DFT results

Calculations on CoMg4Rh3Si2 (space group Amm2) with r2SCAN yield a mean Rh–neighbor distance (3 nearest neighbors) of 2.394 Å.